{"formula": "ordered Cd0.2Zn0.8Se", "sg": "I-4m2, No. 119", "case": "(100)-plane biaxial strain: -1%", "xc": "Stillinger-Weber (force field)", "ΔE vs. the undeformed cell [meV atom⁻¹]": 1.709, "average in-plane stress (σ_xx + σ_yy)/2 (tensile > 0) [GPa]": -1.147}
{"formula": "alpha-berlinite (aluminum phosphate)", "case": "applied [1-100]–[11-20] shear of +2.4%", "xc": "GGA-PBE", "average nearest-neighbor distance ⟨d_NN⟩ [Å]": 1.574, "distance from phosphorus to the closest atom in its first coordination shell [Å]": 1.538, "first-shell P bond distance (max.) [Å]": 1.540}
{"formula": "BaAl4", "sg": "I4/mmm, No. 139", "xc": "revPBE+SOC", "N(E) within ~0.2 eV of E_F [states/eV per atom]": 0.281}
{"formula": "W2O3S3", "sg": "Cmm2, No. 35", "xc": "r²SCAN+rVV10", "remark": "doubtful: it includes the strain energy of another functional's geometry", "formation energy [eV atom⁻¹]": -1.15}
{"formula": "NiSiC", "sg": "F-43m, No. 216", "xc": "GGA-PBEsol", "unit-cell edge length a [Å]": 5.004, "theoretical density [g/cm^3]": 5.238, "average nearest-neighbor distance ⟨d_NN⟩ [Å]": 2.167}
{"formula": "WMoCo6", "sg": "P-6m2", "case": "at 15 GPa", "xc": "GGA-PBEsol", "N(E) within ~0.2 eV of E_F [states/eV per atom]": 0.879, "spin polarisation in the vicinity of the Fermi level [%]": 0.66, "maximum local spin moment [μB]": 0.222}
{"formula": "indium oxychloride", "sg": "Fddd, No. 70", "xc": "GGA-PBE", "calculated band gap [eV]": 0.00}
{"formula": "Li2CoRhO4", "sg": "C2/m, No. 12", "case": "(100)-plane biaxial strain: -1.5%, cell clamped out of plane", "xc": "SCAN", "remark": "doubtful: it includes the strain energy of another functional's geometry", "ΔE vs. the undeformed cell [meV atom⁻¹]": -3.943}